Q: What does G0W0@r²SCAN give for strontium bismuth aluminum oxide (Sr2BiAlO6) (space group P21/c) (against: water)?
A: The theoretical fundamental band gap from G₀W₀ is 2.95 eV.

Task: estimate the G0W0@r²SCAN result for beryllium cadmium zinc phosphide (BeCdZn2P8) (space group C2).
Answer: theoretical fundamental band gap from G₀W₀ 1.97 eV

Q: What does G0W0@r²SCAN give for Ba2 F1 P1 (space group R-3m)?
A: The theoretical fundamental band gap from G₀W₀ is 2.09 eV.

Q: What does G0W0@r²SCAN give for barium molybdenum sulfide (BaMoS4) (space group I41/a)?
A: The theoretical fundamental band gap from G₀W₀ is 2.08 eV.

Q: What does G0W0@r²SCAN give for Ge2 O9 Ti1 Zn3 (space group P-3)?
A: The theoretical fundamental band gap from G₀W₀ is 4.93 eV.

Q: What does G0W0@r²SCAN give for Tl2HgCdInTa3O14 (space group P-1)?
A: The theoretical fundamental band gap from G₀W₀ is 2.14 eV.

Q: What does G0W0@r²SCAN give for O4 Sb1 Sc1 (space group I41/a)?
A: The theoretical fundamental band gap from G₀W₀ is 4.71 eV.

Task: estimate the G0W0@r²SCAN result for lithium bismuth tantalum oxide (Li2BiTaO6) (space group R-3).
Answer: theoretical fundamental band gap from G₀W₀ 3.87 eV